Simulation summary

HSE06 (on a learned potential's structures, which DFT didn't relax again where its forces were small, with any size correction from that potential's own relaxations, and in HSE06's lattice) run on SnCrSbO₆ (P4₂nm) finished: migration barrier for interstitial Cu along the easiest path, by HSE06 = 0.65 eV
a search for hops corrected in HSE06 (with a learned potential, which alone relaxed some or all structures) run on PdLa₂BaO₅ (P4/mbm), ion: Cu, by: interstitial, directions: 1 finished: migration barrier for interstitial Cu along the easiest path, by HSE06 = 0.802 eV
HSE06 (on a learned potential's structures, which DFT didn't relax again where its forces were small, with any size correction from that potential's own relaxations, and in HSE06's lattice) run on La3SnN2 (Pmmn) (remark: here with no correction for the supercell's size) finished: migration barrier for interstitial Cu along the easiest path, by HSE06 = 0.318 eV
a search for hops corrected in HSE06 (with a learned potential, which alone relaxed some or all structures) run on TiHf₂O₆ (C2/m) (remark: here with no correction for the supercell's size) finished: migration barrier for interstitial Cu along the easiest path, by HSE06 = 0.7 eV